DFT results

Within PBEsol on HSE06 geometries, the Ge-Na pair (Ge_Si–Na_i) in alpha-quartz SiO2 (charge 0, spin 1/2, about C1 symmetry, nucleus: Na with 6 O at 2.19 to 2.41 Å, part of the defect, 2.76 Å from the atom with the most spin) (remark: this charge is never the stable one) is found to have a ²³Na quadrupolar coupling constant CQ of -3.58 MHz and a ∫(ρ↑ − ρ↓) dV over the atom's Voronoi cell of 0.002 electrons.